Computed values

intermetallic Zr$_{5}$CdPb$_{3}$ (space group No. 193) by r2SCAN -> lead 6p occupation number per atom 3.0, normalized first moment of the occupied Pb 6p projected density of states about E$_{F}$ -2.54 eV
Sc$_{2}$ZnSb (scandium zinc antimonide) (space group No. 38) by r2SCAN -> R(450 nm) 42 %, R(550 nm) 40 %, R(633 nm) 40 %, R(650 nm) 40 %
Ca$_{3}$Pd$_{2}$As$_{4}$ (calcium palladium arsenide) (space group No. 12) by r2SCAN -> mean Ca Bader volume 14.0 Å^3, mean Pd Bader volume 24.1 Å^3, mean As Bader volume 26.1 Å^3
intermetallic ZrCuZn$_{2}$ (space group No. 216) by r2SCAN -> interband contribution to ε$_{2}$ at 0.5 eV 0.20, interband contribution to ε$_{2}$ at 0.75 eV 2.9, interband contribution to ε$_{2}$ at 1 eV 8.2, interband contribution to ε$_{2}$ at 1.25 eV 14, interband contribution to ε$_{2}$ at 1.5 eV 19, interband contribution to ε$_{2}$ at 2 eV 18